First-principles data

Task: estimate the HSE06 result for Sr<sub>2</sub>SbBr (I4<sub>1</sub>/amd, No. 141).
Answer: lattice constant a 6.549 angstrom, lattice constant c 13.74 angstrom, mass per unit volume 4.247 g/cm3, average nearest-neighbour interatomic distance 3.250 angstrom and average distance from Sb to its 6 nearest neighbors 3.267 angstrom

Task: estimate the r2SCAN result for scandium oxysulfide (P-3m1, No. 164) (-1.5% equibiaxial strain in (0001)).
Answer: lattice constant a 3.488 angstrom, lattice constant c 6.343 angstrom, mass per unit volume 3.826 g/cm3, average nearest-neighbour interatomic distance 2.210 angstrom, min. O–1NN distance 2.086 angstrom and largest O–ligand distance in the first coordination shell 2.189 angstrom

Q: What does r2SCAN give for Pt<sub>2</sub>Mo<sub>2</sub>Ti<sub>3</sub>Hf (I4mm, No. 107) (-1.2% equibiaxial strain in (110))?
A: The lattice constant a is 4.552 angstrom, the lattice constant c is 12.40 angstrom, the mass per unit volume is 11.69 g/cm3, the average nearest-neighbour interatomic distance is 2.725 angstrom, the min. Ti–1NN distance is 2.689 angstrom and the largest Ti–ligand distance in the first coordination shell is 3.259 angstrom.

Task: estimate the r2SCAN result for ZnCdMgO<sub>3</sub> (P3m1, No. 156) (at a pressure of 10 GPa).
Answer: lattice constant a 3.225 angstrom, lattice constant c 8.229 angstrom, mass per unit volume 5.602 g/cm3, average nearest-neighbour interatomic distance 1.955 angstrom, min. Cd–1NN distance 2.131 angstrom and largest Cd–ligand distance in the first coordination shell 2.149 angstrom

Task: estimate the HSE06 result for Sc2AlN3 (I4/mmm) (at 4.5 GPa).
Answer: lattice constant a 3.090 angstrom, lattice constant c 12.91 angstrom, mass per unit volume 4.282 g/cm3, average nearest-neighbour interatomic distance 2.076 angstrom, min. N–1NN distance 2.054 angstrom and largest N–ligand distance in the first coordination shell 2.304 angstrom

Q: What does PBEsol give for AlAu<sub>3</sub> (Immm, No. 71)?
A: The lattice constant a is 3.618 angstrom, the unit-cell parameter b is 4.214 angstrom, the lattice constant c is 8.639 angstrom, the mass per unit volume is 15.58 g/cm3 and the average nearest-neighbour interatomic distance is 2.684 angstrom.

Q: What does r²SCAN+D3(BJ) give for HgLiI<sub>3</sub> (C2/m, No. 12)?
A: The lattice constant a is 14.47 angstrom, the unit-cell parameter b is 4.314 angstrom, the lattice constant c is 11.77 angstrom, the mass per unit volume is 5.328 g/cm3, the average nearest-neighbour interatomic distance is 2.813 angstrom and the conventional-cell β is 93.83 °.

Q: What does r2SCAN give for SrMg2Y (Fm-3m)?
A: The lattice constant a is 7.982 angstrom, the mass per unit volume is 2.941 g/cm3 and the average nearest-neighbour interatomic distance is 3.456 angstrom.